{"formula": "extra Ga atom at an interstitial site near the amorphous HfO2/amorphous In3GaZn2O8 interface", "case": "0.0 Å into the amorphous In3GaZn2O8 from interface 2, bonded to 4 O at charge +3, bonded to 1 Ga + 3 O at charge +1", "xc": "HISS", "remark": "one site in one model; a metastable level in HSE06; the glass itself may hold the carrier; includes a wider rearrangement of the stack; not converged with the cell's size; the same calculation in HSE06 missed its lab check", "E(+2/+1) − E_V, with E_V of amorphous In3GaZn2O8 [eV]": 2.73}